First-principles data

Crystal & Symmetry & System & Method & Result \\
\hline
CaV2O6 & C2/m & -4.5% biaxial strain in the (001) plane & r²SCAN+D3(BJ)-ATM & calculated direct band gap 3.399 eV \\
ordered Cd0.8Mg0.2Te & I-4m2 & - & DD-RSH-CAM & calculated band gap Eg 2.1 eV \\